Simulation summary

Compound & Symmetry & System & Functional & Electronic DOS in a window of about ±0.4 eV centered on the Fermi energy [states/eV per atom] \\
\hline
NbRu2Al & Fm-3m & Li substituting for Nb, 12.5% Li & r2SCAN meta-GGA & 0.410 \\